Relaxed structures from a DFT study of In on Au's site at the 1/2⟨110⟩ 60° dislocation in Au (Fm-3m)

They can include metastable forms and reference structures, such as a clean host or a free molecule. Learned potentials proposed many of the starting structures, and made any amorphous part.

The defect in the dipole's cell (Au629In), relaxed in PBEsol with the first 429 atoms held:
630
Lattice="43.9403 0 -0.7218 1.2405 28.2963 0.7132 0 0 8.6613" pbc="T T T"
Au 20.598 1.246 -0.286
Au 27.482 3.318 -0.309
Au 32.586 3.256 -0.284
Au 22.343 3.484 -0.265
Au 42.462 10.467 -0.264
Au 44.093 12.923 -0.321
Au 37.706 3.279 -0.156
Au 29.203 5.614 -0.243
Au 34.266 5.583 -0.192
Au 24.117 5.735 -0.234
Au 30.933 7.942 -0.177
Au 25.957 8.037 -0.189
Au 40.888 8.031 -0.162
Au 41.219 1.049 -0.068
Au 39.33 5.637 -0.109
Au 35.922 7.942 -0.146
Au 42.842 3.41 -0.025
Au 21.354 15.452 0.074
Au 19.93 20.302 0.224
Au 3.418 10.666 0.269
Au 1.867 8.208 0.388
Au 1.799 15.387 0.369
Au 20.11 27.293 0.397
Au 0.494 5.775 0.713
Au 44.384 24.811 0.692
Au 2.457 1.239 0.805
Au 4.097 3.591 0.917
Au 23.183 1.144 1.118
Au 7.662 1.351 1.085
Au 30.035 3.273 1.136
Au 18.012 1.334 1.193
Au 12.848 1.4 1.218
Au 35.143 3.259 1.212
Au 24.919 3.391 1.15
Au 19.751 3.582 1.217
Au 31.735 5.588 1.218
Au 26.666 5.664 1.198
Au 21.545 5.822 1.233
Au 5.761 5.899 1.224
Au 43.357 8.107 1.224
Au 40.011 10.398 1.245
Au 41.647 12.837 1.196
Au 43.294 15.285 1.17
Au 38.634 0.983 1.28
Au 9.334 3.659 1.262
Au 14.542 3.7 1.284
Au 36.798 5.597 1.295
Au 16.305 5.97 1.303
Au 33.429 7.931 1.283
Au 28.44 7.978 1.257
Au 38.409 7.977 1.301
Au 23.492 8.119 1.263
Au 18.646 8.322 1.307
Au 25.274 10.454 1.323
Au 43.805 1.14 1.448
Au 40.27 3.332 1.357
Au 41.872 5.698 1.374
Au 11.007 5.981 1.366
Au 9.122 8.33 1.445
Au 13.89 8.419 1.369
Au 20.42 10.669 1.357
Au 15.572 10.831 1.417
Au 22.11 13.006 1.426
Au 10.721 10.801 1.496
Au 12.356 13.234 1.533
Au 17.24 13.196 1.471
Au 18.917 15.545 1.533
Au 4.005 22.616 1.545
Au 2.067 27.171 1.468
Au 5.866 10.718 1.619
Au 7.485 13.149 1.627
Au 9.132 15.587 1.625
Au 14.023 15.634 1.564
Au 20.619 17.889 1.6
Au 10.79 18.008 1.618
Au 15.715 18.008 1.606
Au 7.477 20.34 1.625
Au 12.456 20.394 1.639
Au 9.081 22.722 1.625
Au 5.604 24.982 1.56
Au 7.237 27.334 1.633
Au 4.296 8.295 1.67
Au 4.246 15.476 1.737
Au 5.88 17.917 1.686
Au 2.531 20.204 1.712
Au 17.445 20.357 1.665
Au 14.144 22.739 1.703
Au 19.211 22.674 1.725
Au 10.732 25.063 1.705
Au 0.971 10.565 1.813
Au 2.598 13.026 1.765
Au 0.98 17.745 1.847
Au 20.953 24.951 1.775
Au 15.841 25.058 1.786
Au 22.688 27.201 1.808
Au 12.407 27.382 1.825
Au 17.54 27.356 1.858
Au 43.414 27.073 2.108
Au 1.488 3.501 2.22
Au 3.093 5.848 2.314
Au 5.052 1.319 2.366
Au 20.598 1.246 2.601
Au 10.262 1.38 2.627
Au 27.482 3.318 2.578
Au 32.586 3.256 2.603
Au 22.343 3.484 2.622
Au 6.723 3.623 2.591
Au 29.203 5.614 2.644
Au 42.462 10.467 2.623
Au 44.093 12.923 2.566
Au 44.024 20.101 2.555
Au 15.429 1.388 2.66
Au 37.706 3.279 2.731
Au 11.938 3.695 2.737
Au 17.148 3.66 2.698
Au 34.266 5.583 2.695
Au 24.117 5.735 2.653
Au 18.942 5.908 2.709
Au 30.933 7.942 2.711
Au 35.922 7.942 2.741
Au 25.957 8.037 2.698
Au 40.888 8.031 2.725
Au 21.054 8.219 2.725
Au 41.219 1.049 2.819
Au 39.33 5.637 2.779
Au 8.383 5.939 2.796
Au 13.651 5.997 2.784
Au 11.514 8.386 2.846
Au 16.263 8.397 2.781
Au 22.843 10.556 2.78
Au 17.998 10.77 2.828
Au 42.842 3.41 2.863
Au 13.146 10.839 2.897
Au 19.678 13.114 2.891
Au 14.798 13.238 2.943
Au 1.439 22.538 2.922
Au 3.031 24.902 2.941
Au 6.713 8.3 2.967
Au 8.297 10.752 2.992
Au 9.92 13.196 3.019
Au 21.354 15.452 2.961
Au 11.576 15.624 3.033
Au 16.472 15.608 2.99
Au 18.173 17.963 3.049
Au 6.548 22.679 3.028
Au 4.653 27.264 2.984
Au 5.044 13.1 3.134
Au 6.69 15.538 3.118
Au 8.333 17.971 3.086
Au 13.252 18.023 3.052
Au 4.998 20.283 3.091
Au 19.93 20.302 3.111
Au 9.963 20.378 3.069
Au 14.952 20.387 3.098
Au 11.613 22.74 3.112
Au 8.168 25.039 3.072
Au 3.418 10.666 3.156
Au 3.428 17.845 3.199
Au 16.676 22.719 3.165
Au 18.393 25.019 3.232
Au 13.289 25.069 3.204
Au 9.827 27.364 3.191
Au 1.867 8.208 3.275
Au 1.799 15.387 3.256
Au 20.11 27.293 3.284
Au 14.975 27.384 3.3
Au 0.494 5.775 3.6
Au 44.384 24.811 3.579
Au 2.457 1.239 3.692
Au 4.097 3.591 3.804
Au 23.183 1.144 4.005
Au 7.662 1.351 3.972
Au 30.035 3.273 4.023
Au 24.919 3.391 4.037
Au 18.012 1.334 4.08
Au 12.848 1.4 4.105
Au 35.143 3.259 4.099
Au 19.751 3.582 4.104
Au 9.334 3.659 4.149
Au 31.735 5.588 4.105
Au 26.666 5.664 4.085
Au 21.545 5.822 4.12
Au 5.761 5.899 4.111
Au 28.44 7.978 4.144
Au 43.357 8.107 4.111
Au 40.011 10.398 4.132
Au 41.647 12.837 4.083
Au 43.294 15.285 4.057
Au 38.634 0.983 4.167
Au 40.27 3.332 4.244
Au 14.542 3.7 4.171
Au 36.798 5.597 4.182
Au 16.305 5.97 4.191
Au 33.429 7.931 4.17
Au 38.409 7.977 4.188
Au 23.492 8.119 4.15
Au 18.646 8.322 4.194
Au 25.274 10.454 4.21
Au 20.42 10.669 4.245
Au 43.805 1.14 4.335
Au 41.872 5.698 4.261
Au 11.007 5.981 4.253
Au 9.122 8.33 4.332
Au 13.89 8.419 4.257
Au 15.572 10.831 4.304
Au 22.11 13.006 4.313
Au 10.721 10.801 4.383
Au 12.356 13.234 4.42
Au 17.24 13.196 4.358
Au 18.917 15.545 4.42
Au 4.005 22.616 4.433
Au 5.604 24.982 4.447
Au 2.067 27.171 4.355
Au 5.866 10.718 4.506
Au 7.485 13.149 4.514
Au 9.132 15.587 4.512
Au 14.023 15.634 4.451
Au 20.619 17.889 4.487
Au 10.79 18.008 4.505
Au 15.715 18.008 4.493
Au 7.477 20.34 4.512
Au 12.456 20.394 4.526
Au 9.081 22.722 4.512
Au 7.237 27.334 4.52
Au 4.296 8.295 4.557
Au 4.246 15.476 4.624
Au 5.88 17.917 4.573
Au 2.531 20.204 4.599
Au 17.445 20.357 4.552
Au 14.144 22.739 4.59
Au 19.211 22.674 4.612
Au 10.732 25.063 4.592
Au 0.971 10.565 4.7
Au 2.598 13.026 4.652
Au 0.98 17.745 4.734
Au 20.953 24.951 4.662
Au 15.841 25.058 4.673
Au 22.688 27.201 4.695
Au 12.407 27.382 4.712
Au 17.54 27.356 4.746
Au 43.414 27.073 4.996
Au 1.488 3.501 5.107
Au 3.093 5.848 5.201
Au 5.052 1.319 5.253
Au 44.024 20.101 5.442
Au 20.598 1.246 5.488
Au 10.262 1.38 5.514
Au 15.429 1.388 5.547
Au 27.482 3.318 5.465
Au 32.586 3.256 5.49
Au 22.343 3.484 5.51
Au 6.723 3.623 5.478
Au 29.203 5.614 5.531
Au 24.117 5.735 5.54
Au 42.462 10.467 5.51
Au 44.093 12.923 5.453
Au 37.706 3.279 5.618
Au 11.938 3.695 5.624
Au 17.148 3.66 5.586
Au 34.266 5.583 5.582
Au 18.942 5.908 5.596
Au 30.933 7.942 5.598
Au 35.922 7.942 5.628
Au 25.957 8.037 5.586
Au 40.888 8.031 5.612
Au 21.054 8.219 5.612
Au 41.219 1.049 5.706
Au 39.33 5.637 5.666
Au 8.383 5.94 5.683
Au 13.651 5.997 5.671
Au 11.514 8.386 5.733
Au 16.263 8.397 5.668
Au 22.843 10.556 5.667
Au 17.998 10.77 5.715
Au 42.842 3.41 5.75
Au 13.145 10.839 5.784
Au 19.678 13.114 5.778
Au 14.798 13.238 5.83
Au 21.354 15.452 5.848
Au 1.439 22.538 5.809
Au 3.031 24.902 5.828
Au 6.713 8.3 5.855
Au 8.297 10.752 5.879
Au 9.92 13.196 5.906
Au 11.576 15.624 5.92
Au 16.472 15.608 5.877
Au 13.252 18.023 5.939
Au 18.173 17.963 5.936
Au 6.548 22.679 5.916
Au 4.653 27.264 5.871
Au 3.418 10.666 6.043
Au 5.044 13.1 6.021
Au 6.69 15.538 6.005
Au 8.333 17.971 5.973
Au 4.998 20.283 5.978
Au 19.93 20.302 5.998
Au 9.963 20.378 5.956
Au 14.952 20.387 5.985
Au 11.613 22.74 5.999
Au 8.168 25.039 5.959
Au 1.799 15.387 6.143
Au 3.428 17.845 6.086
Au 16.676 22.719 6.052
Au 18.393 25.019 6.119
Au 13.289 25.069 6.091
Au 9.827 27.364 6.078
Au 1.867 8.208 6.162
Au 20.11 27.293 6.171
Au 14.975 27.384 6.187
Au 0.494 5.775 6.487
Au 44.384 24.811 6.466
Au 2.457 1.239 6.579
Au 4.097 3.591 6.692
Au 23.183 1.144 6.893
Au 7.662 1.351 6.859
Au 30.035 3.273 6.91
Au 24.919 3.391 6.925
Au 43.294 15.285 6.944
Au 18.012 1.334 6.968
Au 12.848 1.4 6.992
Au 35.143 3.259 6.987
Au 19.751 3.582 6.991
Au 9.334 3.659 7.037
Au 31.735 5.588 6.992
Au 26.666 5.664 6.973
Au 21.545 5.822 7.007
Au 5.761 5.899 6.998
Au 28.44 7.978 7.031
Au 23.492 8.119 7.038
Au 43.357 8.107 6.999
Au 40.011 10.398 7.019
Au 41.647 12.837 6.971
Au 38.634 0.983 7.053
Au 40.27 3.332 7.131
Au 14.542 3.7 7.058
Au 36.798 5.597 7.069
Au 41.872 5.698 7.149
Au 11.007 5.981 7.14
Au 16.305 5.97 7.078
Au 33.429 7.931 7.057
Au 38.409 7.977 7.075
Au 18.646 8.322 7.081
Au 13.89 8.419 7.144
Au 25.274 10.454 7.098
Au 20.42 10.669 7.131
Au 43.805 1.14 7.223
Au 9.122 8.33 7.219
Au 15.572 10.831 7.191
Au 22.11 13.006 7.2
Au 17.24 13.196 7.245
Au 2.067 27.171 7.242
Au 10.721 10.801 7.27
Au 12.356 13.234 7.307
Au 18.917 15.545 7.307
Au 14.023 15.634 7.338
Au 4.005 22.616 7.32
Au 5.604 24.982 7.334
Au 4.296 8.295 7.444
Au 5.866 10.718 7.393
Au 7.485 13.149 7.402
Au 9.132 15.587 7.399
Au 20.619 17.889 7.374
Au 10.79 18.008 7.392
Au 15.715 18.008 7.38
Au 7.477 20.34 7.399
Au 12.456 20.394 7.413
Au 17.445 20.357 7.439
Au 9.081 22.722 7.399
Au 7.237 27.334 7.407
Au 2.598 13.026 7.539
Au 4.246 15.476 7.511
Au 5.88 17.917 7.461
Au 2.531 20.204 7.486
Au 14.144 22.739 7.477
Au 19.211 22.674 7.499
Au 20.953 24.951 7.549
Au 10.732 25.063 7.479
Au 0.971 10.565 7.586
Au 0.98 17.745 7.621
Au 15.841 25.058 7.56
Au 22.688 27.201 7.582
Au 12.407 27.382 7.599
Au 17.54 27.356 7.633
Au 43.414 27.073 7.883
Au 1.488 3.502 7.994
Au 5.052 1.319 8.14
Au 3.093 5.848 8.088
Au 44.024 20.101 8.33
Au 10.262 1.38 8.401
Au 15.429 1.388 8.434
Au 6.723 3.623 8.365
Au 11.938 3.695 8.511
Au 17.148 3.66 8.472
Au 18.942 5.908 8.483
Au 21.054 8.219 8.499
Au 8.383 5.939 8.569
Au 13.651 5.997 8.558
Au 11.514 8.386 8.62
Au 16.263 8.397 8.555
Au 22.843 10.556 8.554
Au 17.998 10.77 8.602
Au 6.713 8.3 8.741
Au 13.146 10.839 8.671
Au 19.678 13.114 8.665
Au 14.798 13.238 8.717
Au 1.439 22.538 8.695
Au 3.031 24.902 8.715
Au 8.297 10.752 8.766
Au 9.92 13.196 8.793
Au 11.576 15.624 8.807
Au 16.472 15.608 8.764
Au 13.252 18.023 8.826
Au 18.173 17.963 8.823
Au 9.963 20.378 8.843
Au 6.548 22.679 8.802
Au 8.168 25.039 8.846
Au 4.653 27.264 8.757
Au 5.044 13.1 8.908
Au 6.69 15.538 8.892
Au 8.333 17.971 8.86
Au 4.998 20.283 8.865
Au 14.952 20.387 8.872
Au 11.613 22.74 8.886
Au 16.676 22.719 8.939
Au 3.428 17.845 8.973
Au 18.393 25.019 9.006
Au 13.289 25.069 8.977
Au 9.827 27.364 8.965
Au 14.975 27.384 9.074
Au 30.898 0.945 -0.4
Au 25.762 1.049 -0.372
Au 36.044 0.959 -0.293
Au 37.559 10.346 -0.162
Au 39.204 12.778 -0.195
Au 40.85 15.214 -0.213
Au 42.475 17.646 -0.231
Au 32.637 10.3 -0.134
Au 27.719 10.374 -0.128
Au 29.422 12.725 -0.077
Au 34.319 12.691 -0.122
Au 35.979 15.117 -0.118
Au 37.607 17.567 -0.099
Au 39.193 20.024 -0.069
Au 24.541 12.892 -0.04
Au 31.1 15.087 -0.044
Au 26.218 15.224 0.019
Au 32.762 17.472 -0.012
Au 34.392 19.924 0.031
Au 27.895 17.561 0.069
Au 23.051 17.787 0.133
Au 29.612 19.933 0.11
Au 32.231 22.347 0.1
Au 37.489 22.378 0.06
Au 33.944 24.632 0.132
Au 24.829 20.123 0.181
Au 26.927 22.429 0.191
Au 28.72 24.679 0.193
Au 30.442 26.946 0.226
Au 35.612 26.944 0.25
Au 21.758 22.607 0.266
Au 39.144 24.7 0.271
Au 23.528 24.861 0.295
Au 25.273 27.097 0.313
Au 40.818 26.999 0.532
Au 42.773 22.474 0.555
Au 28.332 0.981 1.045
Au 33.465 0.942 1.072
Au 30.174 10.323 1.313
Au 35.102 10.309 1.3
Au 31.87 12.689 1.345
Au 36.764 12.728 1.289
Au 38.413 15.168 1.282
Au 40.034 17.601 1.288
Au 41.605 20.025 1.253
Au 26.978 12.794 1.384
Au 28.658 15.139 1.433
Au 33.545 15.074 1.368
Au 35.188 17.507 1.392
Au 36.791 19.984 1.438
Au 23.786 15.338 1.491
Au 30.327 17.497 1.474
Au 25.474 17.671 1.546
Au 32.005 19.91 1.512
Au 34.882 22.339 1.501
Au 27.23 20.016 1.595
Au 22.391 20.224 1.649
Au 29.56 22.367 1.586
Au 40.107 22.423 1.618
Au 31.324 24.639 1.596
Au 36.541 24.663 1.602
Au 24.326 22.522 1.677
Au 26.118 24.76 1.687
Au 33.024 26.925 1.662
Au 27.857 27.007 1.705
Au 38.206 26.972 1.794
Au 41.771 24.728 1.966
Au 30.898 0.943 2.487
Au 25.762 1.049 2.516
Au 36.043 0.958 2.594
Au 37.559 10.345 2.725
Au 39.204 12.778 2.692
Au 40.85 15.214 2.675
Au 42.476 17.646 2.656
Au 32.637 10.302 2.753
Au 27.718 10.374 2.759
Au 29.422 12.726 2.809
Au 34.321 12.684 2.765
Au 24.541 12.892 2.847
Au 31.102 15.089 2.843
Au 35.982 15.114 2.77
Au 37.609 17.565 2.788
Au 39.2 20.023 2.816
Au 26.22 15.227 2.906
Au 32.76 17.48 2.873
Au 34.391 19.928 2.916
Au 37.497 22.38 2.946
Au 27.899 17.568 2.955
Au 23.051 17.787 3.02
Au 29.624 19.94 2.992
Au 32.223 22.339 2.976
Au 33.936 24.628 3.019
Au 24.822 20.124 3.067
Au 26.924 22.433 3.078
Au 28.717 24.678 3.08
Au 35.608 26.942 3.137
Au 30.437 26.951 3.115
Au 21.758 22.607 3.154
Au 39.147 24.702 3.157
Au 23.528 24.86 3.182
Au 25.272 27.098 3.2
Au 42.774 22.474 3.443
Au 40.819 26.999 3.419
Au 28.332 0.98 3.934
Au 33.464 0.942 3.959
Au 41.605 20.025 4.143
Au 30.174 10.323 4.199
Au 35.102 10.308 4.189
Au 31.87 12.689 4.233
Au 36.764 12.727 4.177
Au 33.545 15.074 4.247
Au 38.413 15.168 4.17
Au 40.035 17.601 4.175
Au 26.978 12.794 4.271
Au 28.658 15.14 4.319
Au 35.188 17.509 4.273
Au 36.792 19.984 4.315
Au 23.786 15.338 4.378
Au 30.328 17.497 4.355
Au 25.474 17.671 4.433
Au 32.006 19.909 4.395
Au 34.885 22.339 4.379
Au 27.231 20.015 4.47
Au 22.391 20.224 4.539
Au 29.563 22.367 4.473
Au 40.106 22.423 4.506
Au 31.324 24.638 4.477
Au 36.542 24.664 4.487
Au 24.327 22.522 4.565
Au 26.118 24.76 4.576
Au 33.023 26.926 4.55
Au 27.857 27.006 4.593
Au 38.206 26.972 4.681
Au 41.771 24.728 4.853
Au 30.897 0.945 5.374
Au 25.762 1.048 5.403
Au 36.043 0.958 5.481
Au 42.476 17.646 5.543
Au 32.637 10.3 5.64
Au 37.559 10.345 5.612
Au 27.719 10.374 5.646
Au 39.204 12.778 5.58
Au 40.85 15.214 5.562
Au 29.421 12.725 5.696
Au 34.319 12.69 5.652
Au 24.54 12.891 5.734
Au 31.099 15.087 5.73
Au 35.979 15.117 5.656
Au 37.607 17.566 5.674
Au 39.194 20.024 5.704
Au 26.217 15.224 5.792
Au 32.763 17.466 5.756
Au 27.896 17.561 5.841
Au 34.396 19.926 5.798
Au 37.49 22.378 5.834
Au 23.05 17.787 5.907
Au 29.615 19.933 5.877
Au 32.244 22.346 5.852
Au 33.945 24.634 5.905
Au 24.829 20.123 5.953
Au 26.928 22.428 5.965
Au 21.759 22.608 6.041
Au 28.72 24.678 5.966
Au 39.146 24.7 6.044
Au 30.442 26.946 6.002
Au 35.611 26.944 6.025
Au 23.528 24.861 6.069
Au 25.273 27.098 6.088
Au 42.772 22.473 6.33
Au 40.819 26.999 6.306
Au 33.465 0.943 6.846
Au 28.333 0.979 6.82
Au 41.603 20.025 7.029
Au 30.174 10.322 7.086
Au 35.101 10.31 7.075
Au 31.87 12.687 7.12
Au 36.764 12.729 7.064
Au 33.543 15.075 7.139
Au 38.412 15.168 7.056
Au 40.033 17.601 7.062
Au 26.977 12.791 7.158
Au 28.654 15.133 7.207
Au 30.325 17.495 7.246
Au 35.188 17.509 7.162
Au 36.789 19.986 7.207
Au 23.785 15.338 7.265
Au 25.473 17.669 7.32
In 31.998 19.923 7.282
Au 34.875 22.341 7.273
Au 27.231 20.012 7.363
Au 22.394 20.224 7.425
Au 29.556 22.37 7.361
Au 40.104 22.422 7.393
Au 31.332 24.632 7.365
Au 36.543 24.663 7.375
Au 33.025 26.927 7.437
Au 24.328 22.521 7.452
Au 26.12 24.759 7.462
Au 27.858 27.005 7.48
Au 38.208 26.972 7.568
Au 41.77 24.727 7.74
